DFT results

Formula; System; Functional; Remark; Result
Ru (0001), bare; "reaction Ru(EtCp)(dmpd) → C14H19Ru* + H* (by C-H scission; Ru(EtCp)(dmpd) = (2,4-dimethylpentadienyl)(ethylcyclopentadienyl)ruthenium) at a full inhibitor layer of ethanol (bound by EtOH → C2H5O* + ½ H2; 5.7 per nm²), slab cell with a surface area of 1.57 nm²"; optB88-vdW//r2SCAN+rVV10; "not checked against measurements; an unconfirmed saddle; the inhibitors move aside, over an unknown barrier"; "transition-state energy (relative to the separated reactants) 1.13 eV; activation barrier (from the adsorbed state) 1.90 eV; shift of the transition-state energy by the inhibitor (inhibited less uninhibited surface, each at its best site) 2.18 eV"
a-Al₂O₃ with 7.2 F/nm²; reaction Mo(PhEt)2 → Mo(PhEt)* + PhEt (Mo(PhEt)2 = bis(ethylbenzene)molybdenum), A = 2.22 nm², P = 10 Pa; transition-state theory on HSE06-D3(BJ)//r2SCAN+rVV10; "r2SCAN+rVV10 missed its lab check on sticking probabilities; a higher saddle may lie on the way; a lower path may exist; a structure isn't fully relaxed; its electronic state is in doubt; one patch of a glass that a learned potential made; the saddle covers only part of the step; the slab has a lower form"; "log10 of the net rate per site in s⁻¹, ignoring competing reactions (150 °C) -17.2; log10 of the net rate per site in s⁻¹, ignoring competing reactions (250 °C) -12.9; log10 of the net rate per site in s⁻¹, ignoring competing reactions (350 °C) -10.9; log10 of the net rate per site in s⁻¹, ignoring competing reactions (450 °C) -9.4"
amorphous SiO₂ surface bearing 4.1 OH groups per nm²; "reaction [C6H5O]* + Ru(tmm)(CO)3 → [C6H5O]Ru(tmm)(CO)2* + CO (Ru(tmm)(CO)3 = tricarbonyl(trimethylenemethane)ruthenium) at a full inhibitor layer of phenol (bound by phenol + OH* → C6H5O* + H2O; 4.1 per nm²), less one molecule per cell,, slab cell with a surface area of 1.45 nm²"; rev-vdW-DF2//r2SCAN+rVV10; "not checked against measurements; from a constrained structure, not a true saddle; one patch of a glass that a learned potential made; the slab has a lower form"; "transition-state energy (relative to the separated reactants) 2.05 eV; activation barrier (from the adsorbed state) 2.59 eV"
(2×1)-O/Mo(110) with 1/2 ML of O at 3-fold sites; "reaction Ru(EtCp)2 → C14H17Ru* + H* (by C-H scission, on the surface's metal atoms; Ru(EtCp)2 = bis(ethylcyclopentadienyl)ruthenium) at a full inhibitor layer of butanethiol (bound by BuSH → C4H9S* + ½ H2; 5.0 per nm²), A = 1.82 nm², P = 10 Pa"; transition-state theory on optB88-vdW//r2SCAN+rVV10; "not checked against measurements; a structure isn't fully relaxed; from a constrained structure, not a true saddle; the final products' energy is unknown; with estimated vibrations"; "log10 of the net rate per site in s⁻¹, ignoring competing reactions (150 °C) -37.7; log10 of the net rate per site in s⁻¹, ignoring competing reactions (250 °C) -30.7; log10 of the net rate per site in s⁻¹, ignoring competing reactions (350 °C) -25.9"